Task: estimate the DFT-HSE06 result for a C vacancy near the interface of SiO2 on 4H-SiC(1-100) (3.8 Å into the 4H-SiC from interface 2, at a site bonded to 4 Si) (remark: one site in one model; this method missed its lab check; includes rebonding).
Answer: ε_vert(-1 → -2) − E_VBM of 4H-SiC 3.51 eV, reorganisation energy released in charge state -2 after vertical charge transition from -1 0.79 eV, ε_vert(-2 → -1) − E_VBM of 4H-SiC 2.16 eV, reorganisation energy released in charge state -1 after vertical charge transition from -2 0.56 eV and configuration-coordinate difference ΔQ between the -1 and -2 charge states 3.0 amu^½ Å